Calculated properties

[HSE06] triclinic Cd3Te8Zn5 [#1]: calculated largest Eg near the Fermi energy = 1.771 eV, calculated HOMO-LUMO energy gap ΔEHL = 1.771 eV
[AM05] orthorhombic CaCu2O4 [#53] (remark: doubtful: it includes the strain energy of another functional's geometry): formation energy per atom = -1.2 eV/atom